Computed values

When C14H8Br2 [#15] is calculated with r2SCAN + spin-orbit coupling, the spin-splitting energy ΔE (VB) is 0.00 meV, the α (VB spin splitting) is 0.00 eV Å, the conduction-band spin splitting Δc is 0.00 meV and the coefficient α of the linear-in-k spin splitting in the conduction band is 0.00 eV Å. We ran r2SCAN + spin-orbit coupling on La3AsS5Br2 [#9] and found that its spin-splitting energy ΔE (VB) is 7 meV, its α (VB spin splitting) is 0.10 eV Å, its conduction-band spin splitting Δc is 0.00 meV and its coefficient α of the linear-in-k spin splitting in the conduction band is 0.08 eV Å. We ran r2SCAN + spin-orbit coupling on Rb2K2Sb2O5 [#8] and found that its spin-splitting energy ΔE (VB) is 0.00 meV and its conduction-band spin splitting Δc is 41 meV. When BaCuBr5 [#15] is calculated with r2SCAN + spin-orbit coupling, the spin-splitting energy ΔE (VB) is 0.00 meV, the α (VB spin splitting) is 0.00 eV Å, the conduction-band spin splitting Δc is 0.00 meV and the coefficient α of the linear-in-k spin splitting in the conduction band is 0.00 eV Å. When BaSrYBiO6 [#216] is calculated with r2SCAN + spin-orbit coupling, the spin-splitting energy ΔE (VB) is 0.00 meV and the conduction-band spin splitting Δc is 0.00 meV. When CsNaLaF5 [#15] is calculated with r2SCAN + spin-orbit coupling, the spin-splitting energy ΔE (VB) is 0.00 meV, the α (VB spin splitting) is 0.00 eV Å, the conduction-band spin splitting Δc is 0.00 meV and the coefficient α of the linear-in-k spin splitting in the conduction band is 0.00 eV Å. When Ag6BrF7 [#146] is calculated with r2SCAN + spin-orbit coupling, the spin-splitting energy ΔE (VB) is 34 meV and the conduction-band spin splitting Δc is 27 meV. We ran r2SCAN + spin-orbit coupling on C5H9NOS [#14] and found that its spin-splitting energy ΔE (VB) is 0.00 meV, its α (VB spin splitting) is 0.00 eV Å, its conduction-band spin splitting Δc is 0.00 meV and its coefficient α of the linear-in-k spin splitting in the conduction band is 0.00 eV Å. We ran r2SCAN + spin-orbit coupling on LiSiS2 [#10] and found that its spin-splitting energy ΔE (VB) is 0.00 meV, its α (VB spin splitting) is 0.00 eV Å, its conduction-band spin splitting Δc is 0.00 meV and its coefficient α of the linear-in-k spin splitting in the conduction band is 0.00 eV Å. We ran r2SCAN + spin-orbit coupling on K2GeSe4 [#14] and found that its spin-splitting energy ΔE (VB) is 0.00 meV, its α (VB spin splitting) is 0.00 eV Å, its conduction-band spin splitting Δc is 0.00 meV and its coefficient α of the linear-in-k spin splitting in the conduction band is 0.00 eV Å. When C6H9N2O5P [Cc] is calculated with r2SCAN + spin-orbit coupling, the spin-splitting energy ΔE (VB) is 0.00 meV and the conduction-band spin splitting Δc is 0.00 meV. When RbPH2Cl8 [P-1] is calculated with r2SCAN + spin-orbit coupling, the spin-splitting energy ΔE (VB) is 0.00 meV, the α (VB spin splitting) is 0.00 eV Å, the conduction-band spin splitting Δc is 0.00 meV and the coefficient α of the linear-in-k spin splitting in the conduction band is 0.00 eV Å. When CaCl2·4H2O [#2] is calculated with r2SCAN + spin-orbit coupling, the spin-splitting energy ΔE (VB) is 0.00 meV, the α (VB spin splitting) is 0.00 eV Å, the conduction-band spin splitting Δc is 0.00 meV and the coefficient α of the linear-in-k spin splitting in the conduction band is 0.00 eV Å. We ran r2SCAN + spin-orbit coupling on C16H16FNO3 [#4] and found that its spin-splitting energy ΔE (VB) is 0.00 meV and its conduction-band spin splitting Δc is 0.00 meV. When Y2BiGaS6 [#11] is calculated with r2SCAN + spin-orbit coupling, the spin-splitting energy ΔE (VB) is 0.00 meV, the α (VB spin splitting) is 0.00 eV Å, the conduction-band spin splitting Δc is 0.00 meV and the coefficient α of the linear-in-k spin splitting in the conduction band is 0.00 eV Å. We ran r2SCAN + spin-orbit coupling on SrSn2Se4 [I222] and found that its spin-splitting energy ΔE (VB) is 13 meV, its conduction-band spin splitting Δc is 3 meV and its coefficient α of the linear-in-k spin splitting in the conduction band is 0.10 eV Å. When Cs2PbGeO4 [#59] is calculated with r2SCAN + spin-orbit coupling, the spin-splitting energy ΔE (VB) is 0.00 meV, the α (VB spin splitting) is 0.00 eV Å, the conduction-band spin splitting Δc is 0.00 meV and the coefficient α of the linear-in-k spin splitting in the conduction band is 0.00 eV Å. We ran r2SCAN + spin-orbit coupling on C20H12ClO2PS [#2] and found that its spin-splitting energy ΔE (VB) is 0.00 meV, its α (VB spin splitting) is 0.00 eV Å, its conduction-band spin splitting Δc is 0.00 meV and its coefficient α of the linear-in-k spin splitting in the conduction band is 0.00 eV Å. When Cu2CdSnSe2S2 [#42] is calculated with r2SCAN + spin-orbit coupling, the spin-splitting energy ΔE (VB) is 38 meV, the α (VB spin splitting) is 1.1 eV Å, the conduction-band spin splitting Δc is 9 meV and the coefficient α of the linear-in-k spin splitting in the conduction band is 0.74 eV Å. When TlLuSe2 [R-3m] is calculated with r2SCAN + spin-orbit coupling, the spin-splitting energy ΔE (VB) is 0.00 meV, the α (VB spin splitting) is 0.00 eV Å, the conduction-band spin splitting Δc is 0.00 meV and the coefficient α of the linear-in-k spin splitting in the conduction band is 0.00 eV Å. We ran r2SCAN + spin-orbit coupling on Ba3Y2WO9 [#71] and found that its spin-splitting energy ΔE (VB) is 0.00 meV, its α (VB spin splitting) is 0.00 eV Å, its conduction-band spin splitting Δc is 0.00 meV and its coefficient α of the linear-in-k spin splitting in the conduction band is 0.00 eV Å. We ran r2SCAN + spin-orbit coupling on Cs3Sr2Cl7 [I4/mmm] and found that its spin-splitting energy ΔE (VB) is 0.00 meV, its α (VB spin splitting) is 0.00 eV Å, its conduction-band spin splitting Δc is 0.00 meV and its coefficient α of the linear-in-k spin splitting in the conduction band is 0.00 eV Å. We ran r2SCAN + spin-orbit coupling on rock salt rubidium fluoride [#225] and found that its spin-splitting energy ΔE (VB) is 0.00 meV, its α (VB spin splitting) is 0.00 eV Å, its conduction-band spin splitting Δc is 0.00 meV and its coefficient α of the linear-in-k spin splitting in the conduction band is 0.00 eV Å. We ran r2SCAN + spin-orbit coupling on YPSe2S2 [#2] and found that its spin-splitting energy ΔE (VB) is 0.00 meV, its α (VB spin splitting) is 0.00 eV Å, its conduction-band spin splitting Δc is 0.00 meV and its coefficient α of the linear-in-k spin splitting in the conduction band is 0.00 eV Å.